- C₁₆H₂₆NiO₂S₄ in P1̄, #2: r²SCAN+rVV10 shifted to the HSE06 gap n(0) 1.76, electronic dielectric constant 3.09, n(589 nm) 1.80, long-wavelength birefringence 0.251, birefringence Δn at 589 nm 0.291, Abbe no. 24
- Ra₄AcIr₃O₁₂ in C2/m, #12: r2SCAN meta-GGA mean atomic volume 16.2 Å³ per atom
- CsHg₂AlS₄ in I222, #23: r²SCAN+rVV10 DOS-weighted average of E − E_VBM over occupied S 3p states -1.60 eV
- Na₂NiPuO₆ in P2₁/c, #14: r²SCAN+U shifted to the HSE06 gap real part of the refractive index for E ∥ b at 589 nm 2.82, refractive index at 14° from [001] at a wavelength of 589 nm 3.11, principal refractive index at 589 nm (50° from a) 3.15
- C₈H₁₂MnN₁₀O₂ in Cc, #9: r²SCAN+rVV10 pressure coefficient of the band gap dE_g/dP -118 meV/GPa, calculated volume deformation potential of the band gap aV 1.61 eV, calculated slope of the minimum direct gap vs. ln(V/V0) 1.61 eV, d ln μ/d ln V of the magnetic moment μ 0.01, incompressibility K 13.6 GPa
- LaPdF6 in P-1: HSE06 hybrid DFT calculated Eg^dir 3.45 eV
- Sr2Cu5F14 in C2/c: r2SCAN meta-GGA elastic tensor component C11 102 GPa, elastic tensor component C12 64.1 GPa, elastic tensor component C13 35.1 GPa, elastic tensor component C22 129 GPa, elastic tensor component C23 54.2 GPa, elastic tensor component C33 93.6 GPa
- Mg2In3Sn3 in Pmmm: r2SCAN meta-GGA real part of the dielectric function at 633 nm -32, ε″(633 nm) 22
- Mg₁₄HfAl in Amm2, #38: r2SCAN meta-GGA free-carrier plasma energy without interband screening 4.14 eV, minimum unscreened ħω_p over polarizations 3.62 eV, lowest plasmon frequency 11.62 eV, plasmonic quality factor −ε1/ε2 at 633 nm 1.3, total solar absorptance of an opaque surface 20 %, daylight transmittance of a 10 nm film 20 %
- YAuOS in P222₁, #17: r2SCAN meta-GGA bulk-to-shear modulus ratio 3.93, longitudinal wave velocity 3.80 km/s, shear sound velocity 1.65 km/s, average sound velocity 1.87 km/s, TD 201 K, minimal lattice thermal conductivity (k_min) 0.52 W/m-K
- Pd₃Bi in Pmma, #51: r2SCAN meta-GGA elastic tensor component C44 28.3 GPa, elastic tensor component C55 22.8 GPa, elastic tensor component C66 28.5 GPa
- AlTa₃Te₆ in Pnma, #62: r²SCAN+rVV10 normalized first moment of the occupied Te 5p projected density of states about EF -2.95 eV
- Sc₃Au₄Zn₂ in C2/m, #12: r2SCAN meta-GGA reflectance (λ = 450 nm) 47 %, reflectance (λ = 550 nm) 51 %, reflectance (λ = 633 nm) 52 %, reflectance (λ = 650 nm) 53 %
- La₂AgIn₇ in P4mm, #99: r2SCAN meta-GGA CIE 1976 lightness 83, CIELAB a* 0.00, CIE b* 0.00, chroma in the CIE L*a*b* colour space 0.00
- Nb2Te in C2/m: r2SCAN meta-GGA elastic tensor component C46 -0.3 GPa
- Fr₃CeF₇ in Cm, #8: r²SCAN+U Vzz(Ce) 0.44 ×10²¹ V/m², EFG asymmetry parameter η at the Ce site 0.42